Computed values

| formula | case | theory | remark | result |
|---|---|---|---|---|
| gaseous GaMe2(OEt) | name: ethoxodimethylgallium | ωB97M-V//ωB97X-D3(BJ) | the ion is at best metastable | fraction of the relaxed anion's excess-electron orbital outside the occupied free-atom shells 12 %; RMS orbital radius of the additional electron in the relaxed negative ion 2.3 angstrom |
| gaseous SiF2Br | name: bromodifluorosilyl radical | B2GP-PLYP-D3(BJ)//ωB97X-D3(BJ) | - | adiabatic ionisation potential (AIP) 8.37 eV |
| amorphous InGaZnO<sub>4</sub> with a low mass density of 5.53 g cm⁻³ | In atom (bonded to 5 O at 2.05 to 2.22 Å) (the higher in coupling of 2 such), defect-free, quenched sample 1 | LAK on r2SCAN geometries | such values missed their lab check, which had only other elements; a learned potential made the glass | quadrupole coupling constant C_Q of ¹¹⁵In 160 MHz |
| aqueous-phase Si–N bond scission by F⁻/NH<sub>4</sub>⁺ in the SiN_x model cluster Si(NH<sub>2</sub>)<sub>2</sub>(OH)-NHSiH<sub>3</sub> | 3 further explicit waters, etchant at 1 mol/L, its parts already together, associative path | PBE0-D3(BJ)/SMD//B3LYP-D4 | this method missed its lab check | ΔG of adduct intermediate IM4 with respect to the separate reactants at 25 °C 18.7 kJ/mol; free-energy difference at 25 °C (fifth transition state, with Si–N cleavage, minus separated reactants) 27.3 kJ/mol; free energy of the product complex with respect to the isolated reactants at 25 °C -31.4 kJ/mol |